At the HSE06 level, tetragonal Ni3FeV2 (space group P4/mmm) (fixed Mn2FeNi3 cell) shows a DOS near EF (about ±0.2 eV) of 0.421 states/eV per atom, a spin polarization near the Fermi level of -16.75 % and a largest atomic spin magnetic moment of 3.134 μ_B.
At the r2SCAN level, rhombohedral GaNi2RhSc4 (space group R-3m) shows a DOS near EF (about ±0.2 eV) of 0.572 states/eV per atom.
At the PBEsol level, Zr6MnSn2 (space group P-62m) (at 8 GPa) shows a DOS near EF (about ±0.2 eV) of 1.032 states/eV per atom.
At the PBEsol level, tetragonal FeHfBC (space group P4/nmm) (+3% isotropic strain within the (001) plane) (remark: not the ground state) shows a DOS near EF (about ±0.2 eV) of 0.392 states/eV per atom, a spin polarization near the Fermi level of -56.01 %, a largest atomic spin magnetic moment of 1.356 μ_B, a MAE (positive for easy axis) of 0.061 meV/atom, a K_MCA (> 0 for an easy axis) of 0.916 MJ/m³ and a M_orb for the most magnetic atomic species of 0.049 μ_B.
At the HSE06 level, tetragonal CuNi6Fe (space group P4/mmm) shows a DOS near EF (about ±0.2 eV) of 0.191 states/eV per atom, a spin polarization near the Fermi level of -9.79 % and a largest atomic spin magnetic moment of 3.512 μ_B.
At the r2SCAN level, tetragonal ordered SrNiGe0.5Si0.5 (space group P4mm) shows a DOS near EF (about ±0.2 eV) of 0.616 states/eV per atom.
At the r2SCAN level, tetragonal ordered Hf0.5Zr0.5IrCoIn (space group P-4m2) shows a DOS near EF (about ±0.2 eV) of 0.321 states/eV per atom, a spin polarization near the Fermi level of 74.58 %, a modulus of rigidity (Hill average) of 75.74 GPa, a Hill-averaged Young's modulus of 198.7 GPa, a C11 of 293.8 GPa and a C12 of 91.98 GPa.
At the LDA level, VCo2 (space group Immm) shows a DOS near EF (about ±0.2 eV) of 1.501 states/eV per atom, an average electron speed at the Fermi level of 2.269 10⁵ m/s, a spin polarization near the Fermi level of -30.69 % and a largest atomic spin magnetic moment of 0.590 μ_B.
At the PBEsol level, orthorhombic Al4Ag5 (space group Immm) (+1.2% isotropic strain within the (010) plane) shows a DOS near EF (about ±0.2 eV) of 0.354 states/eV per atom, a strain energy of 0.654 meV/atom and a half-trace of the in-plane stress tensor (compression negative) of 0.682 GPa.
According to PBEsol+SOC, hexagonal CoCN2 (space group P63/mmc) has a DOS near EF (about ±0.2 eV) of 0.381 states/eV per atom.
According to LDA, Ni3Ga (space group Fm-3m) has a DOS near EF (about ±0.2 eV) of 0.729 states/eV per atom and an average electron speed at the Fermi level of 3.219 10⁵ m/s.
According to PBEsol, AlB2-type WB2 has a DOS near EF (about ±0.2 eV) of 0.452 states/eV per atom, an average electron speed at the Fermi level of 7.514 10⁵ m/s, a modulus of rigidity (Hill average) of 162.8 GPa, a Hill-averaged Young's modulus of 421.1 GPa, a C11 of 631.8 GPa and a C12 of 158.5 GPa.
At the r2SCAN level, tetragonal GaPt6Ta (space group P4/mmm) shows a DOS near EF (about ±0.2 eV) of 0.187 states/eV per atom, a modulus of rigidity (Hill average) of 94.46 GPa, a Hill-averaged Young's modulus of 252.0 GPa, a C11 of 357.3 GPa, a C12 of 205.6 GPa and a C13 of 200.8 GPa.
At the LDA level, Ni3AuInBi (space group P-6m2) (on the lattice of Ni3CuInBi) shows a DOS near EF (about ±0.2 eV) of 0.459 states/eV per atom.
According to mBEEF, Hf4ZnGaN2 (space group P-6m2) has a DOS near EF (about ±0.2 eV) of 0.297 states/eV per atom.
At the vdW-DF-cx level, rhombohedral MoTa3C4 (space group R-3m) shows a DOS near EF (about ±0.2 eV) of 0.369 states/eV per atom.